At the GGA-PBEsol level, Mg substituting for Sc in C14 Laves phase ScTc2 in P63/mmc (1 in 12) shows a DOS within ~0.4 eV of EF of 0.882 states/eV per atom.
According to r2SCAN+SOC, a neutral P vacancy (site 1 of 3) in Ga8P5Sb3 in R3 (32-atom cell, from the pure elements) (remark: doubtful: it includes the strain energy of another functional's geometry) has an energy of formation of 1.64 eV.
According to HSE, the (110) surface of CrAu8 in I4/mmm (12.2 Å film) has a computed band gap of 0.00 eV.
According to LDA, hexagonal Pd2Ge in P-62m has a formation energy per atom of -0.55 eV atom⁻¹.
According to GGA-PBEsol, Bi3SbS6(1 0 0) in Cmc21 (10.9 Å film) (remark: doubtful: the cells may differ in a second way, such as a distortion that only some of them made, so their differences needn't come from the stated change) has an EA of 3.67 eV.
According to r2SCAN+SOC, the neutral germanium vacancy (site 3 of 3) in Ge3Si6C in Imm2 (50-atom cell, from the pure elements) (remark: doubtful: it includes the strain energy of another functional's geometry) has an energy of formation of 2.31 eV.
At the GGA-PBEsol level, Al5Ag3 in Cm shows a lowest optical-branch frequency at the BZ center (negative for an imaginary mode) of 75.51 cm^-1.
At the HSE level, Ru2WTi3 in P4/mmm (remark: doubtful: it includes the strain energy of another functional's geometry) shows a formation energy per atom of -0.62 eV atom⁻¹.
At the WC level, RuRb2Cl5Br(1 0 0) in I4mm (3.5 Å film) shows a computed band gap of 0.00 eV.
According to v2-sregTM, Au2IrMg3(1 1 0) in P4/mmm (13.4 Å film) has a work function of 4.24 eV.
According to HSE12, a silicon atom occupying a gallium lattice site in Sn6GaBa2 in Fm-3m (1 in 4) has a DOS within ~0.4 eV of EF of 0.400 states/eV per atom.
According to SG4, In4Ni2Mg(10-11) in R-3m (11.1 Å film) has a DOS within ~0.2 eV of EF of 0.561 states/eV per atom.
According to GGA-PBEsol, FeGdSi in P4/nmm has an atomic volume of 17.4 Å3/atom.
According to GGA-PBEsol, CuHf2Ge2 in C2/m has an elastic-constant Debye temperature TD of 341.5 K.
According to GW (G0W0 from PBE), AlGaInScN4 in Pm has a computed band gap of 2.77 eV.
According to r²SCAN, an oxygen atom occupying a nitrogen lattice site (next to 3 Nb and 3 Ti) in Nb2TiZrN4 in P3m1 (1 in 16) has a lattice parameter a of 3.009 Å, a c of 10.94 Å, an average nearest-neighbor distance at the 6-coordinate dopant site of 2.243 Å and a volumetric strain based on volume per atom of 0.195 %.
At the PBEsol0 level, a neutral Sc vacancy (site 2 of 2) in ScAl2N3 in P3m1 (48-atom cell) (remark: doubtful) shows a computed maximum bandgap in the neighbourhood of the Fermi energy of 1.315 eV and a net spin magnetization integrated over the cell of 3 μ_B.
According to HSE, the neutral indium vacancy (site 2 of 3) in In6Pd in P4/mmm (28-atom cell, Pd-rich) (remark: doubtful: it includes the strain energy of another functional's geometry) has an energy of formation of 0.21 eV.
At the HSE level, SnTi3(1 0 0) in I4/mmm (8.0 Å film) shows a computed band gap of 0.00 eV.
According to HSE, Pd3Ti(1 0 0) in I4/mmm (5.8 Å film) has a work function of 4.38 eV.
At the GGA-PBEsol level, Pt5Rh2(0 0 1) in C2/m (12.2 Å film) shows a DOS within ~0.2 eV of EF of 1.833 states/eV per atom.
According to GGA-PBEsol, Mn2SrF6 in P-31m has a computed band gap of 1.88 eV.
At the GGA-PBEsol level, ZnRu2Y3(1 0 1) in P4/mmm (12.9 Å film) shows a DOS within ~0.2 eV of EF of 0.646 states/eV per atom.
At the HSE level, Zn3Ni2Rh(1 0 1) in P4/mmm (11.0 Å film) shows a computed band gap of 0.00 eV.
At the EAM (force field) level, Pt3PdFe in Cm shows a transverse acoustic velocity vT in polycrystalline form of 2.014 km/s and an elastic-constant Debye temperature TD of 280.6 K.
At the PET-OMat-S (machine-learned potential) level, Al2Ga2HgMgS6Se2 in P1 shows a transverse acoustic velocity vT in polycrystalline form of 2.369 km/s and an elastic-constant Debye temperature TD of 271.7 K.
At the LDA level, Ta3Si4 in I4/mmm shows a computed band gap of 0.00 eV.
According to MACE-MPA-0 (machine-learned potential), Ga2MgSeSTe2 in P1 has a formation energy per atom of -0.67 eV atom⁻¹.
At the HSE level, IrRb4O4(0 1 0) in C2/m (6.5 Å film) (remark: doubtful: two programs disagree under PBEsol) shows an EA of 0.64 eV.
According to r2SCAN+SOC, Pd4RhSc5(1 1 0) in P4/mmm (9.2 Å film) (remark: doubtful: the average over energy may be far from the value at the Fermi level itself, and can even change the other way) has a DOS within ~0.2 eV of EF of 0.532 states/eV per atom.
At the GGA-PBEsol level, MoCr3V10Ti2 in Pmmm shows a bulk modulus K of 201 GPa.
At the SG4 level, MoNb7 in I4/mmm shows a DOS within ~0.2 eV of EF of 1.321 states/eV per atom.